Calculated properties

| compound | space group | system | theory | remark | migration barrier for 3D diffusion without ZPE correction [eV] | migration energy Em for three-dimensional diffusion including r2SCAN ZPE [eV] |
|---|---|---|---|---|---|---|
| Pd | Fm-3m | He_i diffusion | r²SCAN+rVV10 on rescaled r²SCAN geometries | not checked against measurements; run without spin, though r2SCAN would give the crystal moments | 0.12 | 0.09 |